DFT results

A sheet of Al2TeSe was studied in LDA, where its E_vac − E_CBM equals 3.85 eV.